1. orthorhombic GaVTa (Cmcm, no. 63): DFT-r2SCAN maximum atomic magnetic moment μ_max 0.64 μ_B, saturation magnetization 0.00 T, abs(P(E_F)) 0.00 %, ferromagnetic stabilization energy relative to the lowest competing magnetic order -6 meV per magnetic atom
2. tetragonal RhNb (110) (P4/mmm, no. 123): DFT-r2SCAN work function 4.37 eV